{"formula": "GdCu11AlNb3O16", "sg": "P1", "xc": "r²SCAN", "mean atomic volume [Å^3/atom]": 12.6}
{"formula": "Cs₂Y₆Ge₅Se₇", "sg": "P1, No. 1", "xc": "r²SCAN", "crystal density [g/cm3]": 4.80, "energy relative to competing phases [meV per atom]": 177, "E_coh per atom [eV atom⁻¹]": 4.57, "total DOS at the Fermi energy [per eV per atom]": 0.13}
{"formula": "SrSF", "sg": "Cmce, No. 64", "xc": "r²SCAN, with faces that a learned potential relaxed and DFT didn't", "E_form of a 5 nm particle from MLFF-relaxed slabs not re-relaxed in DFT [eV atom⁻¹]": -2.832}
{"formula": "NaPb₁₂MoS₁₄ (3-1-24) surface", "sg": "R-3, No. 148", "xc": "r²SCAN+rVV10", "specific surface energy [J m-2]": 0.42}